When the gas-phase dissociation α-terpinene → C10H15 (SMILES C[C](C)C1=CC=C(C)CC1) + H (parent molecule: 1-isopropyl-4-methyl-1,3-cyclohexadiene) is calculated with PBE0-D3(BJ)//ωB97X-D3(BJ) (remark: not checked against measurements), the bond dissociation energy at 0 K is 3.03 eV. We ran HISS on O vacancy with added H near the amorphous HfO$_{2}$/amorphous In$_{3}$GaZn$_{2}$O$_{8}$ interface (2.9 angstroms inside the In$_{3}$GaZn$_{2}$O$_{8}$ (amorphous) from interface 1) (remark: one site in one model; not checked against measurements) and found that its binding energy (positive if bound) relative to a free H atom (charge +1 before and after) is 2.92 eV and its binding energy (positive if bound) relative to a free H atom (Fermi level at the CBM of amorphous In3GaZn2O8) is 2.66 eV. When Pbca-phase Hf$_{0.5}$Zr$_{0.5}$O$_{2}$:Si (Si on 6.25% of cation sites) containing uncompensated vacancies on 3.12% of O sites (fully relaxed, single Hf$_{15}$Zr$_{15}$Si$_{2}$O$_{62}$ SQS) is calculated with r2SCAN+rVV10, the volume per cation site is 33.03 Å³. We ran CCSD(T)//PBE0-D3(BJ) on the gas-phase reaction IrCp(CO)(SMe2) → IrCp(SMe2) + CO (remark: not checked against measurements; a ground state's spin is unsure) and found that its bond dissociation enthalpy at 298 K is 275.9 kJ/mol. When wurtzite-structure Al$_{0.75}$Sc$_{0.25}$N containing 8.33 at.% calcium and 8.33 at.% zirconium relative to total cations (no applied stress, one SQS realization with cell contents Al$_{28}$Sc$_{12}$Zr$_{4}$Ca$_{4}$N$_{48}$, uniformly poled (one domain)) is calculated with HSE06 (remark: not checked against measurements), the piezoelectric constant e33 is 2.65 C/m², the piezoelectric constant e31 is -0.72 C/m², the piezoelectric constant e15 is -0.26 C/m² and the piezoelectric constant e31,f of a clamped film is -2.54 C/m². We ran rev-vdW-DF2 on SiH$_{4}$(ads) → SiH$_{3}$(ads) + H(ads) on Mo(110) at a (CH$_{3}$)$_{3}$CN precoverage of 2.9 nm⁻² (surface cell area 1.75 nm²) and found that its Si-H distance in the transition state (breaking bond) is 1.98 Å, its magnitude of the transition state's imaginary frequency (rigid slab) is 357 cm-1, its net Bader charge on the adsorbate in the transition state is -0.78 e and its zero-point correction to the forward barrier is -0.05 eV. When an O atom (bonded to 2 In and 2 Zn; 2.91 Å from the defect) at interstitial H (charge -1; as a hydroxyl; nearest metals Zn at 2.3 Å, Zn at 2.3 Å, Ga at 2.5 Å, Ga at 2.8 Å and In at 3.0 Å) in amorphous In-Ga-Zn oxide (In:Ga:Zn = 1:1:2) is calculated with HSE06 on r2SCAN geometries (remark: such values missed their lab check; a learned potential made the glass; metals trap two of the electrons, and in HSE06 such forms are almost never as stable as charge +1), the quadrupole coupling C_Q of ¹⁷O is -1.01 MHz. When a C atom (in C2H3O2; bonded to 3 H and C) of reacted acetic acid (split into C2H3O2 (on Al) and H (on O)) on pristine α-Al$_{2}$O$_{3}$(0001) (adsorbed at an areal density of 0.73/nm²) is calculated with PBEsol ΔSCF on r2SCAN+rVV10 geometries (remark: other products may be lower), the core-level C 1s binding energy (from the vacuum level of the adsorbate-free surface, calibrated to one measured line) is 290.64 eV. We ran ωB97X-D3(BJ) on gaseous InHI (name: hydridoiodoindium) and found that its harmonic wavenumber (mode 1 of 3 in ascending order) is 211 cm-1, its harmonic wavenumber (mode 2 of 3 in ascending order) is 430 cm-1 and its harmonic wavenumber (mode 3 of 3 in ascending order) is 1636 cm-1. When the water-solvated [B(OH)$_{3}$] complex (trigonal planar, singlet) is calculated with ωB97M-V/SMD//B3LYP-D4 with no outer waters, the HOMO energy is -11.843 eV, the LUMO energy (may be a diffuse state) is 0.612 eV, the continuum solvation energy is -45.9 kJ/mol and the dipole moment is 0.02 D. We ran HSE06 (partly with r2SCAN force constants) + T-matrix and Boltzmann transport on Mn$_\text{Ga}$ in hexagonal gallium(III) nitride (neutral defect with 4 unpaired electrons, concentration 1 × 10²⁰ cm⁻³) (remark: the same calculation in r2SCAN missed its lab check; leaves out scattering by the defect's spin or reorientation; from a small supercell, whose images affect the defect strongly) and found that its mean phonon-defect scattering rate from the force-constant change alone (1 THz) is 0.71 ns⁻¹, its mean phonon-defect scattering rate from the force-constant change alone (1.5 THz) is 4.3 ns⁻¹, its mean phonon-defect scattering rate from the force-constant change alone (2 THz) is 17 ns⁻¹, its mean phonon-defect scattering rate from the force-constant change alone (3 THz) is 97 ns⁻¹, its mean phonon-defect scattering rate from the force-constant change alone (4 THz) is 68 ns⁻¹ and its mean phonon-defect scattering rate from the force-constant change alone (6 THz) is 35 ns⁻¹. When TiO$_{2}$ (anatase, 12 f.u.) with 2 of the Ti sites occupied by Sc and 1 of the O sites vacant (lowest-energy config. found, stress σ = 0, s.g. P1, ideal anatase axes a ≤ b) is calculated with r2SCAN+rVV10 (remark: this method missed its lab check; the cell is polar, so this may be a frozen ferroelectric's response), the soft-mode frequency along a is 287 cm-1, the soft-mode frequency along b is 84 cm-1, the soft-mode frequency along c is 367 cm-1, the soft-mode share of the ionic permittivity along a is 0.20, the soft-mode share of the ionic permittivity along b is 0.18 and the soft-mode share of the ionic permittivity along c is 0.14. We ran r2SCAN+rVV10//rev-vdW-DF2 on the reaction (1/4) Mo$_{4}$F$_{20}$(cr) → MoF$_{5}$(g) (C2/m molecular crystal with 1 formula unit in the primitive unit cell) (remark: the same calculation in rev-vdW-DF2 missed its lab check on differences between like compounds) and found that its static sublimation energy (no vibrations) is 127.9 kJ/mol and its sublimation enthalpy at 298 K is 122.8 kJ/mol. When a Zn atom (bonded to 4 O; 3.76 Å from the defect) at interstitial H (charge +1; as a hydroxyl; nearest metals Ga at 2.5 Å, In at 2.6 Å, Zn at 2.7 Å, Ga at 2.9 Å and Ga at 3.3 Å) in amorphous In-Ga-Zn oxide (In:Ga:Zn = 1:3:2) is calculated with r²SCAN (remark: such values missed their lab check; a learned potential made the glass; the sign means little, as η is near 1), the quadrupole coupling C_Q of ⁶⁷Zn is -11.1 MHz and the field-gradient asymmetry η is 0.99. When gallium(III) arsenide (space group F-43m) (tensile axis ∥ [100], all other σ$_{ij}$ = 0) is calculated with PBEsol (remark: the same calculation in r2SCAN missed its lab check), the ideal tensile strength (first peak of the true stress) is 18.1 GPa. When the reaction Si-O + H2 → Si-H + H-O of one molecule with one Si-O bond in organosilicate glass (SiCOH) with one methyl group to three Si (modelled as Si30C10O55H30) (at one 1.61 Å bond picked as typical, with the attacked Si bonded to 4 O, and the leaving O to 2 Si at an angle of 132° to the bond) is calculated with r2SCAN on r2SCAN+rVV10 geometries (remark: not checked against measurements; the glass is a bond-switching model), the energy of the molecule beside the bond before it reacts (relative to the free gas and the empty glass) is -0.02 eV.